DFT results

HISS gives an I-for-Te substitution (I_Te) in AgInSeTe (No. 160) (1 in 7) a DOS within ~0.4 eV of EF of 0.168 states/eV per atom.
DFT-LDA predicts that PbSiGe2 (No. 38) has a theoretical band gap Eg of 0.00 eV.
SG4 predicts that the (11-20) surface of InGa4P4As (No. 160) (7.9 Å film) has an electron affinity χ of 3.95 eV.
DFT-LDA predicts that VNi3 (P63/mmc) (remark: doubtful: it includes the strain energy of another functional's geometry) has a formation enthalpy of -0.26 eV atom⁻¹.